Mo$_{11}$V (space group Immm, No. 71) by r2SCAN -> formation energy from the elements -0.04 eV per atom
Cu2Se (space group P43212) by r2SCAN+rVV10 -> formation energy from the elements -0.09 eV per atom [experiment: Cu2Se (phase not stated): formation enthalpy -59.4 kJ/mol (298 K)]
VAs (space group Cmcm, No. 63) by r2SCAN -> formation energy from the elements -0.66 eV per atom
GdLiCl$_{4}$ (space group I4$_{1}$/a, No. 88) by r2SCAN -> formation energy from the elements -2.42 eV per atom
Zn$_{2}$Pd$_{3}$Ba (space group Cmmm, No. 65) by r2SCAN -> formation energy from the elements -0.57 eV per atom
CuNiMnGe$_{2}$ (space group Pmma, No. 51) by r2SCAN -> formation energy from the elements -0.12 eV per atom
LiP2SbSe6 (space group Pc, #7) by r2SCANh -> formation energy from the elements -0.38 eV per atom
SnSb (space group P$\bar{3}$m1, No. 164) by vdW-DF-cx -> formation energy from the elements 0.06 eV per atom
NiBaH$_{3}$ (space group Pm$\bar{3}$m, No. 221) by r2SCAN -> formation energy from the elements -0.36 eV per atom
SrClF (space group Pnma) by r2SCAN -> formation energy from the elements -3.57 eV per atom
diaspore (AlO$_{2}$H) (space group Pnma, No. 62) by r2SCAN -> formation energy from the elements -2.50 eV per atom [experiment: formation enthalpy -1998.9 kJ/mol for Al2O3(H2O) (diaspore, 298 K)]
NbLiTe$_{2}$ (space group P2$_{1}$/m, No. 11) by r2SCAN -> formation energy from the elements -0.77 eV per atom
Tl$_{2}$O (space group R$\bar{3}$m, No. 166) by HSE06+D3 -> formation energy from the elements -0.49 eV per atom [experiment: formation enthalpy -178.7 kJ/mol (298 K)]
Cu$_{2}$Te$_{2}$I (space group Immm, No. 71) by r2SCAN+rVV10 -> formation energy from the elements -0.06 eV per atom
SrRhHgH (space group P-6m2) by r2SCAN -> formation energy from the elements -0.46 eV per atom
BeLi$_{3}$AsS (space group P4/nmm, No. 129) by r2SCAN -> formation energy from the elements -1.00 eV per atom